Task: estimate the r²SCAN result for hexagonal Y$_2$WIr$_3$ [P6$_3$/mmc].
Answer: interband ε2 (3 eV) 20 and interband ε2 (5 eV) 9.9

Task: estimate the r²SCAN result for tetragonal FeRhAu$_2$ [P4mm].
Answer: interband ε2 (0.5 eV) 72, interband ε2 (0.75 eV) 58, interband ε2 (1 eV) 52, interband ε2 (1.25 eV) 32, interband ε2 (1.5 eV) 27 and interband ε2 (2 eV) 22

Q: What does r²SCAN give for tetragonal Mg$_4$InGa [P4/mmm]?
A: The interband ε2 (0.5 eV) is 66, the interband ε2 (0.75 eV) is 32, the interband ε2 (1 eV) is 13, the interband ε2 (1.25 eV) is 6.9, the interband ε2 (1.5 eV) is 3.7 and the interband ε2 (2 eV) is 4.0.

Q: What does r²SCAN give for trigonal HfTiN [P3m1]?
A: The interband ε2 (0.5 eV) is 19, the interband ε2 (0.75 eV) is 23, the interband ε2 (1 eV) is 24, the interband ε2 (1.25 eV) is 21, the interband ε2 (1.5 eV) is 17 and the interband ε2 (2 eV) is 16.

Q: What does r²SCAN give for tetragonal TiPdPt$_{14}$ [P4/mmm]?
A: The interband ε2 (3 eV) is 12 and the interband ε2 (5 eV) is 5.4.

Task: estimate the r2SCAN+rVV10 result for rhombohedral Bi$_3$P [R3m].
Answer: interband ε2 (3 eV) 13 and interband ε2 (5 eV) 4.0

Q: What does r²SCAN give for orthorhombic CaRuIn$_4$ [Pmma]?
A: The interband ε2 (3 eV) is 16 and the interband ε2 (5 eV) is 7.6.

Q: What does r²SCAN give for MgAgAs-type YAuPb?
A: The interband ε2 (0.5 eV) is 8.7, the interband ε2 (0.75 eV) is 11, the interband ε2 (1 eV) is 12, the interband ε2 (1.25 eV) is 15, the interband ε2 (1.5 eV) is 25 and the interband ε2 (2 eV) is 31.